{"formula": "GeMo3C3Sn", "sg": "Amm2", "xc": "HSE06", "theoretical VBM–CBM gap [eV]": 0.00}